{"compound": "monoclinic C10H16Cl3N5Os", "space_group": "C2/c", "method": "HSE06", "calculated band gap [eV]": 3.26}